Calculations on Si37Te63 glass with r2SCAN with HSE06's shift (remark: a learned potential made the glass) yield a refractive index n at λ = 1550 nm of 3.007.
With r2SCAN with HSE06's shift, we obtain for Sb59Se27Te14 glass (remark: a learned potential made the glass) a refractive index n at λ = 1550 nm of 5.182.
With r2SCAN with HSE06's shift, we obtain for As25Ge36Te39 glass (remark: a learned potential made the glass) a refractive index n at λ = 1550 nm of 4.395.
Calculations on As10Si23Te67 glass with r2SCAN with HSE06's shift (remark: a learned potential made the glass) yield a refractive index n at λ = 1550 nm of 3.393.